Simulation summary

| Compound | Case | Method | Remark | ⟨d⟩ of the stretching bonds [Å] |
|---|---|---|---|---|
| Si(001)-(2×1) surface terminated with hydrogen except at the reaction site | band of the Si-Si stretch of SiH3 bonded to Si (mixed with the motion of the slab's own bonds; one mode per cell) at the reacting site after the step Si2H6(g) → Si2H5* + H* (at the two atoms of one dimer (bare Si and bare Si)), cell area 2.4 nm² | rev-vdW-DF2 | the product may have lower forms | 2.348 |
| low-cristobalite SiO2(101) (single-silanol coverage: 4.9 nm⁻²) | band of the C-C stretch of CH bonded to two C and Hf (mixed with the bend of CH bonded to two C and Hf; C-C stretch of CH3 bonded to C; the 3rd highest in wavenumber of 3 such; 2 modes per cell) at the reacting site after the step O-H* + Hf(MeCp)2Me(OMe) → O-Hf(MeCp)2(OMe)* + CH4, cell area 1.6 nm² | DFT-PBEsol | the product may have lower forms | 1.421 |